When n-type conduction in Bi2TeI (No. 166) is calculated with r2SCAN + SOC (remark: The undoped crystal's own electrons and holes change the coefficient by 10 μV/K or more up to 10²⁰ per cm³ at 300 K, up to 10²⁰ at 600 K and up to 10²⁰ at 900 K, and the second set's often at heavier doping and lower temperature too. Those values hang on the overlap, and on giving electrons and holes the same relaxation time. r2SCAN can close a real gap. HSE06 gives these bands no gap), the Seebeck coefficient at 900 K (doping 1e+18 per cm³) is -4 μV/K and the Seebeck coefficient at 900 K (doping 1e+19 per cm³) is -5 μV/K.
We ran r2SCAN+rVV10 on BiLa6As4 (No. 63) and found that its formation energy is -1.59 eV/atom.
We ran r2SCAN+rVV10 with HSE06 band edges on Bi4Ge3O12(110) on a cubic CdS(110) substrate (remark: this method missed its lab check) and found that its conduction offset (film less substrate) is 1.50 eV.
When PbSe(100) on a GdInO3(10-10) substrate is calculated with r2SCAN+rVV10 with HSE06 band edges (remark: 4f levels left out; this method missed its lab check), the conduction offset (film less substrate) is -0.71 eV.